Q: What does HSE06 hybrid DFT give for a nearest-neighbor C_{O}–Li_{Ga} pair in monoclinic gallium oxide (charge +1, spin 1/2, on the Ga site with 6 O at a mean 2.00 Å and the O site with 4 Ga at a mean 2.01 Å, about Cs symmetry, nucleus: Ga with 5 O at 1.91 to 2.00 Å, 3.41 Å from the atom with the most spin, mean of 2 alike) (remark: this charge is never the stable one; the isotropic part lacks core polarization)?
A: The ⁶⁹Ga A-tensor eigenvalue of least magnitude is 19.3 MHz, the intermediate-magnitude principal value of the ⁶⁹Ga hyperfine tensor is 19.5 MHz and the largest-magnitude principal value of the ⁶⁹Ga hyperfine tensor is 24.0 MHz.

Q: What does HSE06 hybrid DFT give for Tc on Ga's site in wurtzite GaN (space group P63mc) (charge +2, spin 1, about C3v symmetry, nucleus: Ga with 4 N at 1.93 to 2.03 Å, 3.26 Å from the atom with the most spin, mean of 3 alike) (remark: the isotropic part lacks core polarization)?
A: The ⁶⁹Ga A-tensor eigenvalue of least magnitude is 16.4 MHz, the intermediate-magnitude principal value of the ⁶⁹Ga hyperfine tensor is 16.5 MHz and the largest-magnitude principal value of the ⁶⁹Ga hyperfine tensor is 25.4 MHz.

Task: estimate the HSE06 hybrid DFT result for the point defect Ta_{Ga} in cubic gallium arsenide (charge +1, spin 1/2, about D2d symmetry, nucleus: Ga with 4 As at 2.44 to 2.48 Å, 4.05 Å from the atom with the most spin, mean of 8 alike) (remark: the isotropic part lacks core polarization).
Answer: ⁶⁹Ga A-tensor eigenvalue of least magnitude 96.2 MHz, intermediate-magnitude principal value of the ⁶⁹Ga hyperfine tensor 96.2 MHz and largest-magnitude principal value of the ⁶⁹Ga hyperfine tensor 108 MHz